[DFT (LDA)] Co4CuAg3 [P-6m2]: net moment = 0.81 μB/atom